Calculated properties

Within r²SCAN with a full core hole, an O atom (neighbours Ga at 1.81 Å (which has 4 O), Ga at 1.90 Å (4 O), In at 2.14 Å (6 O)) in low-density non-crystalline InGaZnO4 (mass density 5.53 g/cm³) (sample 1, generated by quenching, no defect introduced, smeared by 1 eV, energy axis anchored to the peak position measured for ZnO) (remark: not checked against measurements; a learned potential made the glass) is found to have a cross section at the 1st of 4 maxima in the O K-edge NEXAFS spectrum of 0.92 Mb, an O K-edge XANES peak height (absolute cross section, 2nd of 4 peaks) of 1.17 Mb, an absolute height of the 3rd of 4 oxygen K-edge absorption peaks of 0.76 Mb and an O K-edge XAS intensity at the top of peak 4 of 4 (as a cross section) of 0.34 Mb.